First-principles data

When Hf1 Mg2 Zn3 in P4/mmm is calculated with r²SCAN, the lowest optical phonon frequency at Γ (imaginary shown as negative) is 88.13 cm^-1.
When Mo4 Nb1 Ti1 in Cmmm is calculated with SevenNet-l3i5 (machine-learned potential), the lowest optical phonon frequency at Γ (imaginary shown as negative) is 125.2 cm^-1.
When As2 Ba1 Ge1 O8 in C2/m (-0.5% (001) biaxial strain) is calculated with GGA-PBEsol, the lowest optical phonon frequency at Γ (imaginary shown as negative) is 55.48 cm^-1.
We ran MACE-MPA-0 (machine-learned potential) on Ag1 S1 Sc1 Se1 in R-3m and found that its lowest optical phonon frequency at Γ (imaginary shown as negative) is 58.19 cm^-1.
When Y2SeS in R3m is calculated with MACE-MPA-0 (machine-learned potential), the lowest optical phonon frequency at Γ (imaginary shown as negative) is 115.8 cm^-1.
We ran PET-MAD-S 1.6 (machine-learned potential) on Ca2Pt2Ga in Immm and found that its lowest optical phonon frequency at Γ (imaginary shown as negative) is 89.73 cm^-1.
When ordered Sn0.25Si0.75 in Imm2 (uniaxial strain ∥ [001]: -1.6%) is calculated with HSE06, the lowest optical phonon frequency at Γ (imaginary shown as negative) is 51.56 cm^-1.
We ran PET-OMAD-S (machine-learned potential) on Pd3AgCu2 in P4/mmm and found that its lowest optical phonon frequency at Γ (imaginary shown as negative) is 89.16 cm^-1.
When C1 Se2 Ta1 V1 in P3m1 (+1.5% (11-20) biaxial strain) is calculated with rVV10, the lowest optical phonon frequency at Γ (imaginary shown as negative) is 96.84 cm^-1.
We ran r²SCAN on Ag2 Ca1 S4 Si1 in I222 and found that its lowest optical phonon frequency at Γ (imaginary shown as negative) is 51.76 cm^-1, its average ε_∞ is 5.949 and its polarization-averaged long-wavelength refractive index is 2.439.
When Cu2 In1 Mg4 in R-3m is calculated with PET-MAD-S 1.6 (machine-learned potential), the lowest optical phonon frequency at Γ (imaginary shown as negative) is 74.21 cm^-1.
When LaPtIn3 in I4mm (+2% biaxial strain in the (001) plane) is calculated with PET-OMAD-S (machine-learned potential) (remark: doubtful: it relaxed to a cell whose proportions differ from the given one's by over 8%), the lowest optical phonon frequency at Γ (imaginary shown as negative) is 24.71 cm^-1.
We ran PET-MAD-S 1.6 (machine-learned potential) on Al1 Cu1 Pt1 in Ama2 and found that its lowest optical phonon frequency at Γ (imaginary shown as negative) is 47.66 cm^-1.
When As1 O2 S1 Y1 in P3m1 is calculated with MACE-MPA-0+D3(BJ) (machine-learned potential), the lowest optical phonon frequency at Γ (imaginary shown as negative) is -97.94 cm^-1.
When ordered Ge0.2Si0.8C in R3m is calculated with GGA-PBEsol, the lowest optical phonon frequency at Γ (imaginary shown as negative) is 131.2 cm^-1, the average ε_∞ is 7.226, the direction-averaged lattice contribution to the thermal conductivity at 300 K is 206.1 W/mK, the κ_ph(300 K) perpendicular to the c axis is 255.2 W/mK, the mean κ_lat of the monoisotopic crystal at T = 300 K is 266.2 W/mK and the polarization-averaged long-wavelength refractive index is 2.688.
We ran rVV10 on S5 Se1 Ti3 in Cm and found that its lowest optical phonon frequency at Γ (imaginary shown as negative) is 57.18 cm^-1.